{"compound": "surface step Si2H6* + Cl* → SiH3SiH2* + HCl* on the Si/Ti-terminated (131) surface of C54 TiSi2, indexed with a < b < c", "method": "harmonic transition-state theory on RPBE//rev-vdW-DF2", "remark": "only an estimate, as no saddle converged; a reactant or product has no intact minimum", "log10 of the forward rate constant in s⁻¹ at 200 °C, per site at unit coverages": -9.6, "log10 of the forward rate constant in s⁻¹ at 300 °C, per site at unit coverages": -5.6, "log10 of the forward rate constant in s⁻¹ at 400 °C, per site at unit coverages": -2.7}
{"compound": "the reaction CH3CH(CH3)OH* → CH3C(CH3)OH* + H* on Mo(110) precovered with 1.1 PhMe per nm²", "system": "1.75 nm² cell", "method": "harmonic transition-state theory on optB88-vdW//rev-vdW-DF2", "remark": "the same calculation in rev-vdW-DF2 missed its lab check on clean surfaces' barriers; may be too fast, as any rise to the separated fragments isn't counted", "log₁₀ of the forward rate constant kf (s⁻¹) at 200 °C": 3.8, "log₁₀ of the forward rate constant kf (s⁻¹) at 300 °C": 5.3, "log₁₀ of the forward rate constant kf (s⁻¹) at 400 °C": 6.3}
{"compound": "Al(N(CH3)2)Br* ⟶ Al(N(CH3)2)* + Br* over the Al termination of D023-type ZrAl3(110)", "method": "harmonic transition-state theory on optB88-vdW//rev-vdW-DF2", "remark": "the same calculation in rev-vdW-DF2 missed its lab check on barriers", "log₁₀ of the forward rate constant kf (s⁻¹) at 200 °C": 7.0, "log₁₀ of the forward rate constant kf (s⁻¹) at 300 °C": 8.0, "log₁₀ of the forward rate constant kf (s⁻¹) at 400 °C": 8.7, "log10 of the backward rate constant in site⁻¹ s⁻¹ at 300 °C and unit coverages": 11.5}
{"compound": "reaction of adsorbed cyclo[CCCH2CH2CCHCH2CH] with adsorbed O to adsorbed cyclo[CCCH2CH2CCCH2CH] and OH on Ir(100)", "method": "harmonic transition-state theory on RPBE//rev-vdW-DF2", "log10 of the forward rate constant in s⁻¹ at 200 °C, per site at unit coverages": 0.8, "log10 of the forward rate constant in s⁻¹ at 300 °C, per site at unit coverages": 3.0, "log10 of the forward rate constant in s⁻¹ at 400 °C, per site at unit coverages": 4.6, "log10 of the backward rate constant in site⁻¹ s⁻¹ at 300 °C and unit coverages": -2.0}
{"compound": "Si2H6* → 2 SiH3* at the Co/Si-terminated CoSi(100) surface covered beforehand by 3.4 CH2CHCH2 per square nanometre", "system": "supercell area of 1.17 nm²", "method": "harmonic transition-state theory on RPBE//rev-vdW-DF2", "remark": "the layer rearranges into a higher form than its reference, and a lower one may exist; an adsorbed state may be short-lived; it may split as it lands; only an estimate, as no saddle converged", "log₁₀ of the forward rate constant kf (s⁻¹) at 200 °C": 0.9, "log₁₀ of the forward rate constant kf (s⁻¹) at 300 °C": 2.9, "log₁₀ of the forward rate constant kf (s⁻¹) at 400 °C": 4.4}
{"compound": "reaction Ta(CH3)3Cl2* → Ta(CH3)2Cl2* + CH3* on Si-terminated TaSi2(10-12) precovered with 6.5 CH3 per nm²", "system": "supercell area of 1.53 nm²", "method": "harmonic transition-state theory on rev-vdW-DF2", "remark": "this method missed its lab check on clean surfaces' barriers; the surface itself rearranges; the layer rearranges into a higher form than its reference, and a lower one may exist; may be too fast, as any rise to the separated fragments isn't counted", "log₁₀ of the forward rate constant kf (s⁻¹) at 200 °C": -6.0, "log₁₀ of the forward rate constant kf (s⁻¹) at 300 °C": -3.5, "log₁₀ of the forward rate constant kf (s⁻¹) at 400 °C": -1.8, "log10 of the reactive sticking coefficient at 300 °C, neglecting site blocking by the layer": -17.0}
{"compound": "decomposition of surface-bound Al(CH3)2 to surface-bound Al(CH3) and CH3 on aluminum-terminated NiAl(100)", "method": "harmonic transition-state theory on optB88-vdW//rev-vdW-DF2", "remark": "the same calculation in rev-vdW-DF2 missed its lab check on barriers", "log₁₀ of the forward rate constant kf (s⁻¹) at 200 °C": 12.4, "log₁₀ of the forward rate constant kf (s⁻¹) at 300 °C": 12.4, "log₁₀ of the forward rate constant kf (s⁻¹) at 400 °C": 12.4, "log10 of the backward rate constant in site⁻¹ s⁻¹ at 300 °C and unit coverages": 3.8}
{"compound": "the reaction TiCp2* → Ti(cyclo[CCHCHCHCH])(Cp)* + H* on Si/Ti-terminated Ti5Si3(0001)", "method": "harmonic transition-state theory on optB88-vdW//rev-vdW-DF2", "remark": "the same calculation in rev-vdW-DF2 missed its lab check on barriers; the program warned about an electronic state", "log₁₀ of the forward rate constant kf (s⁻¹) at 200 °C": 4.6, "log₁₀ of the forward rate constant kf (s⁻¹) at 300 °C": 6.0, "log₁₀ of the forward rate constant kf (s⁻¹) at 400 °C": 7.0}
{"compound": "surface reaction HCOOH_ads → HCO_ads + OH_ads on Rh(111) with a F precoverage of 9.9 × 10¹⁴ atoms/cm²", "system": "supercell area of 1.01 nm²", "method": "harmonic transition-state theory on r2SCAN+rVV10//rev-vdW-DF2", "remark": "the same calculation in rev-vdW-DF2 missed its lab check on clean surfaces' barriers; the layer rearranges into a higher form than its reference, and a lower one may exist; the slab's lower magnetic state isn't used", "log₁₀ of the forward rate constant kf (s⁻¹) at 200 °C": -6.8, "log₁₀ of the forward rate constant kf (s⁻¹) at 300 °C": -3.3, "log₁₀ of the forward rate constant kf (s⁻¹) at 400 °C": -0.9, "log10 of the backward rate constant in site⁻¹ s⁻¹ at 300 °C and unit coverages": 5.0, "log10 of the reactive sticking coefficient at 300 °C, neglecting site blocking by the layer": -6.4}
{"compound": "CH3CCHC* → CH2CCHC* + H* on the Sc/Si-terminated ScSi(010) surface (lattice constants c < a < b)", "method": "harmonic transition-state theory on RPBE//rev-vdW-DF2", "log₁₀ of the forward rate constant kf (s⁻¹) at 200 °C": 0.1, "log₁₀ of the forward rate constant kf (s⁻¹) at 300 °C": 2.3, "log₁₀ of the forward rate constant kf (s⁻¹) at 400 °C": 3.8, "log10 of the backward rate constant in site⁻¹ s⁻¹ at 300 °C and unit coverages": 6.1}
{"compound": "reaction Cu(Me-amd)* → Cu* + Me-amd* on Al-terminated θ-CuAl2(001) precovered with 6.8 CH3 per nm²", "system": "1.46 nm² cell, Me-amd: N,N'-dimethylacetamidinate", "method": "harmonic transition-state theory on rev-vdW-DF2", "remark": "this method missed its lab check on clean surfaces' barriers; the surface itself rearranges; the layer rearranges into a higher form than its reference, and a lower one may exist; the saddle has no imaginary mode on a rigid slab; may be too fast, as any rise to the separated fragments isn't counted", "log₁₀ of the forward rate constant kf (s⁻¹) at 200 °C": 9.9, "log₁₀ of the forward rate constant kf (s⁻¹) at 300 °C": 10.2, "log₁₀ of the forward rate constant kf (s⁻¹) at 400 °C": 10.5}
{"compound": "Si3H8* + Br* → SiH3SiH2SiH2* + HBr* on Mo/Si-terminated tetragonal MoSi2(110)", "method": "harmonic transition-state theory on r2SCAN+rVV10//rev-vdW-DF2", "remark": "the same calculation in rev-vdW-DF2 missed its lab check on barriers; an adsorbate has partly split", "log10 of the forward rate constant in s⁻¹ at 200 °C, per site at unit coverages": 0.1, "log10 of the forward rate constant in s⁻¹ at 300 °C, per site at unit coverages": 2.4, "log10 of the forward rate constant in s⁻¹ at 400 °C, per site at unit coverages": 4.0}
{"compound": "Co(CO)3(NO)* → Co(CO)3* + NO* on CoSi2(111) with Si termination and a CO precoverage of 3.6 per nm²", "system": "supercell area of 1.12 nm²", "method": "harmonic transition-state theory on optB88-vdW//rev-vdW-DF2", "remark": "the same calculation in rev-vdW-DF2 missed its lab check on clean surfaces' barriers; the path may rise further; only an estimate, as no saddle converged; may be too fast, as any rise to the separated fragments isn't counted", "log₁₀ of the forward rate constant kf (s⁻¹) at 200 °C": 3.9, "log₁₀ of the forward rate constant kf (s⁻¹) at 300 °C": 5.4, "log₁₀ of the forward rate constant kf (s⁻¹) at 400 °C": 6.5}
{"compound": "reaction NH* → H* + N* on Al/Co-terminated CoAl(110) precovered with 6.6 AlCl per nm²", "system": "supercell area of 0.91 nm²", "method": "harmonic transition-state theory on r2SCAN+rVV10//rev-vdW-DF2", "remark": "the same calculation in rev-vdW-DF2 missed its lab check on clean surfaces' barriers; the barrier may be too high, as the path starts above the reactants' lowest state; the layer rearranges into a higher form than its reference, and a lower one may exist; the slab's lower magnetic state isn't used", "log₁₀ of the forward rate constant kf (s⁻¹) at 200 °C": -4.1, "log₁₀ of the forward rate constant kf (s⁻¹) at 300 °C": -1.1, "log₁₀ of the forward rate constant kf (s⁻¹) at 400 °C": 1.1, "log10 of the backward rate constant in site⁻¹ s⁻¹ at 300 °C and unit coverages": -2.1}
{"compound": "reaction RuCl2(CO)3* → RuCl(CO)3* + Cl* on Ru/Si-terminated CsCl-type RuSi(110) precovered with 10.3 H per nm²", "system": "supercell area of 0.97 nm²", "method": "harmonic transition-state theory on optB88-vdW//rev-vdW-DF2", "remark": "the same calculation in rev-vdW-DF2 missed its lab check on clean surfaces' barriers; may be too fast, as any rise to the separated fragments isn't counted", "log₁₀ of the forward rate constant kf (s⁻¹) at 200 °C": 9.3, "log₁₀ of the forward rate constant kf (s⁻¹) at 300 °C": 10.0, "log₁₀ of the forward rate constant kf (s⁻¹) at 400 °C": 10.5, "log10 of the reactive sticking coefficient at 300 °C, neglecting site blocking by the layer": 0.0}
{"compound": "*RuCl2(CO)3 → *RuCl(CO)3 + *Cl on Ru(0001) predosed with boron to 23.6 atoms nm⁻²", "system": "supercell area of 1.02 nm²", "method": "harmonic transition-state theory on r2SCAN+rVV10//rev-vdW-DF2", "remark": "the same calculation in rev-vdW-DF2 missed its lab check on clean surfaces' barriers; the surface itself rearranges; the layer has a lower arrangement that the search missed; the saddle has no imaginary mode on a rigid slab; the search may have missed a lower arrangement of the layer; may be too fast, as any rise to the separated fragments isn't counted; further bonds break past the saddle", "log₁₀ of the forward rate constant kf (s⁻¹) at 200 °C": 9.7, "log₁₀ of the forward rate constant kf (s⁻¹) at 300 °C": 10.3, "log₁₀ of the forward rate constant kf (s⁻¹) at 400 °C": 10.7}
{"compound": "reaction Ni(dmap)2* + H* → Ni(dmap)* + Hdmap* on Ni/Si-terminated NiSi(111)", "system": "Hdmap: 1-dimethylamino-2-propanol, dmap: 1-dimethylamino-2-propoxide", "method": "harmonic transition-state theory on optB88-vdW//rev-vdW-DF2", "remark": "the same calculation in rev-vdW-DF2 missed its lab check on barriers; the saddle is only one stage's, and another may be higher; the barrier may be far too high, as the path may not begin at the reactant's lowest pose; DFT didn't follow the whole path", "log10 of the forward rate constant in s⁻¹ at 200 °C, per site at unit coverages": -21.2, "log10 of the forward rate constant in s⁻¹ at 300 °C, per site at unit coverages": -15.4, "log10 of the forward rate constant in s⁻¹ at 400 °C, per site at unit coverages": -11.2}
{"compound": "the reaction Al(CH3CH(CH2)CH3)3Cl* + RuCl(CO)3* → Al(CH3CH(CH2)CH3)2Cl* + Ru(CH3CH(CH2)CH3)Cl(CO)3* on Al/Ru-terminated RuAl(110)", "method": "harmonic transition-state theory on r2SCAN+rVV10//rev-vdW-DF2", "remark": "the same calculation in rev-vdW-DF2 missed its lab check on barriers; a much lower path may exist; the slab's lower magnetic state isn't used", "log10 of the forward rate constant in s⁻¹ at 200 °C, per site at unit coverages": -10.3, "log10 of the forward rate constant in s⁻¹ at 300 °C, per site at unit coverages": -6.0, "log10 of the forward rate constant in s⁻¹ at 400 °C, per site at unit coverages": -3.0}
{"compound": "the reaction Hf(CpH)Cl2* → HfCl2* + CpH* on Hf/N-terminated HfN(100)", "method": "harmonic transition-state theory on rev-vdW-DF2", "remark": "this method missed its lab check on barriers; only an estimate, as no saddle converged", "log₁₀ of the forward rate constant kf (s⁻¹) at 200 °C": 1.9, "log₁₀ of the forward rate constant kf (s⁻¹) at 300 °C": 3.8, "log₁₀ of the forward rate constant kf (s⁻¹) at 400 °C": 5.1, "log10 of the backward rate constant in site⁻¹ s⁻¹ at 300 °C and unit coverages": 8.7}
{"compound": "Si2H6* → SiH3SiH2* + H* on the Si-terminated Mo3Si(110) surface with 3.7 N(CH3)2/nm² preadsorbed", "system": "supercell area of 1.35 nm²", "method": "harmonic transition-state theory on RPBE//rev-vdW-DF2", "remark": "the layer rearranges into a higher form than its reference, and a lower one may exist; an adsorbate has partly split; an adsorbed state may be short-lived; the saddle has no imaginary mode on a rigid slab; the search may have missed a lower arrangement of the layer", "log₁₀ of the forward rate constant kf (s⁻¹) at 200 °C": 11.5, "log₁₀ of the forward rate constant kf (s⁻¹) at 300 °C": 11.7, "log₁₀ of the forward rate constant kf (s⁻¹) at 400 °C": 11.9}
{"compound": "CH2CHCHO* → CH2CHCO* + H* on Ni(111)", "method": "harmonic transition-state theory on r2SCAN+rVV10//rev-vdW-DF2", "remark": "the same calculation in rev-vdW-DF2 missed its lab check on barriers", "log₁₀ of the forward rate constant kf (s⁻¹) at 200 °C": 9.1, "log₁₀ of the forward rate constant kf (s⁻¹) at 300 °C": 9.8, "log₁₀ of the forward rate constant kf (s⁻¹) at 400 °C": 10.3, "log10 of the backward rate constant in site⁻¹ s⁻¹ at 300 °C and unit coverages": 9.2, "log10 of the reactive uptake coefficient per gas-surface collision at T = 300 °C": 0.0}
{"compound": "reaction Cu(hfac)2* → Cu(CF3C(O)CC(CF3)O)(hfac)* + H* on Al/Cu-terminated η2-CuAl(001) (axes b < c < a)", "system": "hfac: hexafluoroacetylacetonate", "method": "harmonic transition-state theory on rev-vdW-DF2", "remark": "this method missed its lab check on barriers; it probably has a faster way to split; only an estimate, as no saddle converged; further bonds break past the saddle", "log₁₀ of the forward rate constant kf (s⁻¹) at 200 °C": 3.9, "log₁₀ of the forward rate constant kf (s⁻¹) at 300 °C": 5.5, "log₁₀ of the forward rate constant kf (s⁻¹) at 400 °C": 6.7, "log10 of the backward rate constant in site⁻¹ s⁻¹ at 300 °C and unit coverages": 3.3, "log10 of the reactive uptake coefficient per gas-surface collision at T = 300 °C": 0.0}
{"compound": "splitting of surface-bound SiH2I2 into adsorbed SiHI2 and one hydrogen adatom on the silicon-terminated (112) face of tetragonal WSi2 precovered with 8.0 chlorine atoms per square nanometer", "system": "supercell area of 1.24 nm²", "method": "harmonic transition-state theory on RPBE//rev-vdW-DF2", "remark": "the surface itself rearranges; the layer rearranges into a lower form than its reference; the layer has a lower arrangement that the search missed; counts from the reactant's rearranged layer; the top may be too high, as its layer is in a higher form than the reactant's; may include a further rebuilding of the surface; no saddle was found on the path; the reactant is unbound in this method, so this means little", "log₁₀ of the forward rate constant kf (s⁻¹) at 200 °C": -8.4, "log₁₀ of the forward rate constant kf (s⁻¹) at 300 °C": -4.5, "log₁₀ of the forward rate constant kf (s⁻¹) at 400 °C": -1.7}